According to PET-MAD (a learned potential), Si hopping along Si¹⁺-O-Si³⁺ at a Si(110)/SiO2 interface, model C (across 29: Si-O-Si 144°) at +3.2% strain has a defect formation energy relative to the atom in c-Si of 2.24 eV and an energy change ΔE of the diffusion jump of 0.858 eV.